crystal, space group, case, functional, remark, surface energy per unit area [J m-2]
Ba2Sr4Bi3O2(101) surface, I4/mmm, film 9.9 angstroms in thickness, GGA-PBEsol, -, 0.55
Ga4AlN2P3, R3m, "(11-20) surface, 3.6 Å film", SCAN+rVV10, doubtful: it includes the strain energy of another functional's geometry, 0.57
BaScAuS3(010) surface, P2_1/m, film 9.8 angstroms in thickness, r²SCAN, -, 0.47
Mg2ScSn3(010) surface, Cmmm, film 14.3 angstroms in thickness, r²SCAN, -, 0.45
RbHgTlCl6(11-20) surface, P312, film 10.2 angstroms in thickness, HSE, doubtful: it includes the strain energy of another functional's geometry, 0.08
Ti5TaRu6(001) surface, Immm, film 6.5 angstroms in thickness, r²SCAN, -, 2.73
PdCuAl2(110) surface, Fm-3m, film 10.6 angstroms in thickness, HSE, doubtful: it includes the strain energy of another functional's geometry, 1.20
ZrAgAl(11-20) surface, P-6m2, film 4.5 angstroms in thickness, r²SCAN, -, 1.60